DFT results

## OH-terminated amorphous SiO<sub>2</sub> (4.1 OH nm⁻²), reaction O-H* + Ru(tmm)(CO)3 → O-Ru(CO)3(tmm·H)* (Ru(tmm)(CO)3 = tricarbonyl(trimethylenemethane)ruthenium) at a full inhibitor layer of benzotriazole (bound by benzotriazole + OH* → C6H4N3* + H2O; 2.1 per nm²), 1.45 nm² supercell, gas pressure 10 Pa
transition-state theory on optB88-vdW//r2SCAN+rVV10 results
remark: not checked against measurements; one patch of a glass that a learned potential made; the slab has a lower form; with estimated vibrations
log10(k/s⁻¹) from the adsorbed state at 250 °C: -2.0